Simulation summary

Calculations on the (102) surface of TiCu3 (Pmmn) with DFT-r2SCAN yield a work function of 4.33 eV.
Calculations on the (100) surface of Ba₃Nb₂S₇ (I4/mmm) with DFT-r2SCAN yield a work function of 3.79 eV.